Computed values

- wurtzite ZnO(10-10) with a hydroxylated surface: terminal OH 3.0 nm⁻², bridging OH 3.0 nm⁻², H2O 3.0 nm⁻², reaction O-H* + Zr(NMe2)4 → O-Zr(NMe2)3* + HNMe2 (first ligand exchange), 1.34 nm² cell: rev-vdW-DF2//r2SCAN+rVV10 (remark: not checked against measurements) overall reaction energy, from separated reactants to separated products -1.29 eV, reaction energy ΔE, separated reactants → separated products, at the most favorable site found -1.46 eV, reaction energy excluding product desorption (separated reactants to adsorbed products) -1.34 eV, ΔE_des of the gaseous product 0.05 eV
- the reaction AlH(hfac)* → AlH* + hfac* on Al/Cu-terminated θ-CuAl2(101), hfac: hexafluoroacetylacetonate: optB88-vdW//rev-vdW-DF2 (remark: this method puts whole depositions too far uphill; the surface itself rearranges) surface reaction energy ΔE, each adsorbate in its own cell 1.04 eV
- *IrH(PF3)4 → *Ir(PF3)4 + *H on Ir(111) predosed with phosphorus to 5.0 atoms nm⁻², 1.61 nm² cell: RPBE//rev-vdW-DF2 (remark: this method puts whole depositions too far uphill) surface reaction energy ΔE, each adsorbate in its own cell 0.35 eV
- otherwise clean Si0.5Ge0.5(001)-(2×1) coherently strained to Si (−2.0% strain), reaction Si2H5* → SiH2* + SiH3* (decomposition of an adsorbed fragment; the group's SiH3 moves to a surface Si atom that is two bonds from its site, and its Si atom bonds to a surface Ge atom that is two bonds from its site) at the two atoms of one dimer (Si-Si2H5 and Si-H), 2.36 nm² cell: r2SCAN+rVV10 (remark: not checked against measurements; one random arrangement of the alloy; other bonds change too; the product isn't quite the equation's; the reference surface isn't in its lowest form) reaction energy ΔE 1.54 eV
- CH2CCH* → CHCCH* + H* on Al/Ru-terminated RuAl(110): r2SCAN+rVV10//rev-vdW-DF2 (remark: not checked against measurements; the slab's lower magnetic state isn't used) surface reaction energy ΔE, each adsorbate in its own cell 0.04 eV
- fluorinated (-111) facet of m-ZrO2 carrying 18.0 F per square nanometre, ligand transfer F* + TiCl4 → Cl* + TiFCl3, which hands Cl to a top Zr atom (originally bonded to 5 F and 3 O; already with 1 Cl in place of as many F), 1.33 nm² cell: HSE06-D3(BJ)//r2SCAN+rVV10 (remark: not checked against measurements; the ligand ends on another atom; the starting surface has a lower form; the surface is metastable, as it has a lower form) ΔE_rxn from the most strongly bound state found to the separated products 1.30 eV
- otherwise clean InN(11-20) surface, reaction CH3* → CH2* + H* (decomposition of an adsorbed fragment; the group's H moves to a surface N atom that is three or more bonds from its site, and its C atom bonds to a surface In atom that is two bonds from its site) at two bonded surface atoms (In-CH3 and N-H), 1.40 nm² cell: HSE06-D3(BJ)//r2SCAN+rVV10 (remark: not checked against measurements) reaction energy ΔE 0.81 eV
- the reaction SiClF3* → SiClF2* + F* on Si/Ti-terminated Ti5Si3(0001): RPBE//rev-vdW-DF2 (remark: not checked against measurements; the program warned about an electronic state) surface reaction energy ΔE, each adsorbate in its own cell -1.30 eV
- Al2SiO5 (amorphous), reaction Al-O + HCl → Al-Cl + H-O of one molecule with one Al-O bond, at one 1.91 Å bond picked as typical, with the attacked Al bonded to 6 O, and the leaving O to 3 Al at angles of 95° and 164° to the bond: r2SCAN on r2SCAN+rVV10 geometries (remark: the same calculation in r2SCAN+rVV10 missed its lab check on reaction energies; a learned potential made the glass; other bonds change too; the search is unsure in glasses with a metal; the molecule falls apart with no barrier) ΔE_rxn (vs. free molecule + empty glass, negative = favourable) 1.24 eV
- bare InP(110), etch step *InCl + HCl(g) → *InCl-Cl + H (on 1 P), where Cl is shared with In (HCl splitting its H-Cl bond; once the site has reacted with 1 HCl), 1.47 nm² cell: HSE06-D3(BJ)//r2SCAN+rVV10 (remark: not checked against measurements; the product is barely a minimum) ΔE from the separated reactants to the product -0.63 eV
- reaction NH3* + I* → NH2* + HI* on the W(110) surface: r2SCAN+rVV10//rev-vdW-DF2 (remark: not checked against measurements) surface reaction energy ΔE, each adsorbate in its own cell 1.65 eV
- reaction CH3N(C)CH2C(CH3)O* + O* → CH3N(C)CH2C(CH2)O* + OH* on the Ni(111) surface: rev-vdW-DF2 (remark: not checked against measurements) surface reaction energy ΔE, each adsorbate in its own cell -0.16 eV
- otherwise H-saturated Ge(001)(2×1), reaction SnCl3* + H* → SnCl2* + HCl(g) (elimination from an adsorbed fragment; the group's Cl leaves with the other site's H) at the two atoms of one dimer (Ge-SnCl3 and Ge-H), 2.56 nm² cell: r2SCAN+rVV10 (remark: not checked against measurements; the path's product lies well above the lowest; the surface rearranged as it relaxed) energy change of reaction, final state = separated products 2.28 eV, reaction energy to the adsorbed products, before desorption 2.04 eV, ΔE_des of the gaseous product 0.23 eV
- clean (001) facet of β-Mo2N, etch step *NH2 + *NH → *N + NH3(g) (NH3 forming from NH2 and a neighbouring NH; once the site has reacted with 3 HCl), 1.44 nm² cell: r2SCAN+rVV10 (remark: not checked against measurements; its electronic state is in doubt; r2SCAN+rVV10's magnetism here may be an artefact; the initial surface may have a lower form; the surface is metastable, as it has a lower form) reaction energy to the adsorbed products, before desorption 0.14 eV
- SiH3CH3(ads) → SiH2CH3(ads) + H(ads) on MoSi2(112) (tetragonal, Si termination, O precoverage 12.1 nm⁻²), 1.24 nm² cell: r2SCAN+rVV10//rev-vdW-DF2 (remark: not checked against measurements; the surface itself rearranges; the layer has a lower arrangement that the search missed; may include a further rebuilding of the surface) surface reaction energy ΔE, each adsorbate in its own cell -0.14 eV
- the reaction CH3CH2OH* → CH2CH2OH* + H* on Ru(0001) precovered with 9.8 O per nm², 1.02 nm² cell: r2SCAN+rVV10//rev-vdW-DF2 (remark: not checked against measurements) surface reaction energy ΔE, each adsorbate in its own cell 0.58 eV